{"compound": "rhombohedral Li4SrSb2", "space_group": "#166", "method": "LDA", "ΔEf [eV/atom]": -0.86}